Simulation summary

| Formula | Space group | Case | Functional | Remark | Result |
|---|---|---|---|---|---|
| cubic Zr12Ag2ZnGa | Fm-3 | - | r²SCAN | - | electronic density of states near the Fermi level (within about 0.4 eV) 0.952 states/eV per atom; ΔE_mix vs. Pm-3 Zr6AgGa and Pm-3 Zr6AgZn -0.356 meV/atom |
| CaFeGe2O6 | C2/c | (001) surface, 5.2 Å film | r²SCAN | - | CBM depth below vacuum 3.68 eV |
| monoclinic Hf5TaW2C8 | P2/m | - | GGA-PBEsol | - | cell volume per atom 11.5 Å³ per atom |
| trigonal Ti9Al3C2N | P-3m1 | - | HSE12 | - | computed band gap 0.00 eV |
| monoclinic Zr3Ti2S10 | C2/m | two-dimensional structure, thickness of 2 layers | r2SCAN+D3(BJ) | doubtful | ionisation energy 6.48 eV |
| triclinic Ba8ZnHg3As2P6 | P1 | - | SevenNet-0 (machine-learned potential) | doubtful: it relaxed to a cell whose proportions differ from the given one's by over 8% | polycrystalline shear modulus in the Voigt-Reuss-Hill approximation 14.19 GPa; E_Hill 37.18 GPa; maximum zone-centre vibrational frequency of the computational cell 252.0 cm^-1; ΔE_mix vs. P1 Ba4Hg2AsP3 and P1 Ba4Zn2AsP3 0.119 meV/atom; isotropic Poisson ratio (VRH) 0.310; longitudinal wave velocity of the polycrystalline aggregate 3.100 km s⁻¹ |
| monoclinic Ti4Ta4W3(110) slab | C2/m | 8.9 Å thick layer | HSE | - | vacuum work function 4.35 eV |
| tetragonal LaYBi | P4/nmm | point defect V_La[0], pure-element reservoirs, 24-atom supercell | vdW-DF3-opt1 | doubtful: it includes the strain energy of another functional's geometry | formation energy E_f 2.63 eV |
| Y8C3NSe4 | R-3m | Zr substituting for Y (next to 2 C and 1 N), 12.5% Zr | LDA | - | electronic density of states near the Fermi level (within about 0.4 eV) 0.258 states/eV per atom |
| rhombohedral YIn3Te4 | R-3m | point defect In_i[0], simulation box of 32 atoms | GGA-PBEsol | - | electronic density of states near the Fermi level (within about 0.4 eV) 0.343 states/eV per atom |
| orthorhombic Au5Ag3In6Sn2 | Pmm2 | point defect Sn_In[0] (site 1 of 4), simulation box of 32 atoms | GGA-PBEsol | - | electronic density of states near the Fermi level (within about 0.4 eV) 0.312 states/eV per atom |
| delafossite LaCuO2 | R-3m | point defect Eu_La, 6.25% Eu-doped | HISS | doubtful | computed largest spacing between adjacent energy levels near the Fermi level 3.786 eV |
| La2Ag3Zn4In | P-4m2 | neutral La-on-Zn antisite (site 1 of 3), 30-atom cell | HSE | - | electronic density of states near the Fermi level (within about 0.4 eV) 0.554 states/eV per atom |
| orthorhombic SrCu2Al3 | Cmcm | - | r²SCAN | - | a 10.51 Å; lattice constant b 8.099 Å; cell length c 5.156 Å |
| orthorhombic VPd5(100) slab | Cmmm | 7.7 Å thick layer | HSE | - | vacuum work function 4.76 eV |
| monoclinic WAl5 | C2/c | point defect Hf_W, on 1 of 6 sublattice sites | HSE | doubtful: it includes the strain energy of another functional's geometry | substitution energy -0.36 eV |
| tetragonal Ba2MgAg7 | P-4m2 | - | GGA-PBEsol | - | electronic density of states near the Fermi level (within about 0.4 eV) 0.396 states/eV per atom |
| orthorhombic TaVSi(001) slab | Pnma | 7.8 Å thick layer | HSE12s | - | vacuum work function 4.34 eV |
| orthorhombic CuRhSiS4 | Imma | point defect Pb_Rh, on 1 of 4 sublattice sites | GGA-PBEsol | - | substitution energy 2.82 eV |
| tetragonal TaRh2Zn(100) slab | I4/mmm | 6.1 Å thick layer | HISS+SOC | - | electronic density of states near the Fermi level (within about 0.2 eV) 0.758 states/eV per atom |
| monoclinic Mg2RuIrZn2 | Pm | - | GGA-PBEsol | - | cell volume per atom 14.5 Å³ per atom |
| tetragonal Sc2CoGa | P4/mmm | point defect V_Ga[0], simulation box of 32 atoms | HSE | - | electronic density of states near the Fermi level (within about 0.4 eV) 0.346 states/eV per atom; spin polarisation near the Fermi level 22.81 %; cell spin magnetic moment 7.678 μ_B; largest on-site spin moment 1.773 μ_B |
| La4CuPdSn8 | Cm | - | GGA-PBEsol | - | cell volume per atom 26.0 Å³ per atom |
| orthorhombic LaRhGe2(001) slab | Cmcm | 6.5 Å thick layer | vdW-DF2 | - | computed band gap 0.00 eV |
| trigonal Ti3FeS6 | P-31c | point defect V_Fe[0], pure-element reservoirs, 40-atom supercell | r²SCAN | - | formation energy E_f 0.90 eV |
| CaRuZn | C2/m | La substituting for Ca, 1 in 12 | HSE | - | substitution energy -0.28 eV |
| PtPdGe4 | R-3m | neutral Ge vacancy (next to 1 Pd and 3 Pt), 24-atom cell | GGA-PBEsol | - | electronic density of states near the Fermi level (within about 0.4 eV) 0.393 states/eV per atom |
| triclinic Mn3Al2Si3 | P-1 | point defect Sb_Si (next to 1 Al and 6 Mn), on 1 of 12 sublattice sites | r²SCAN | doubtful | cell spin magnetic moment 10.99 μ_B |
| monoclinic HfTiVSe6 | Cm | - | HISS | - | magnetic moment 0.17 μB per atom |
| orthorhombic Pb5S4Te | Immm | point defect V_Pb[0] (site 1 of 3), simulation box of 30 atoms | r²SCAN | - | mean outward displacement of first-shell atoms from the defect site 0.042 Å; maximum atomic displacement in the host lattice 0.232 Å |
| cubic MgYAuCu | F-43m | point defect Pd_Au, on 1 of 8 sublattice sites | SevenNet-l3i5 (machine-learned potential) | - | substitution energy -0.06 eV |
| ZrMo2ReS8 | Pmm2 | In substituting for Mo (site 2 of 2), 1 in 4 | MACE-MPA-0 (machine-learned potential) | doubtful: it includes the strain energy of another functional's geometry | substitution energy 3.07 eV |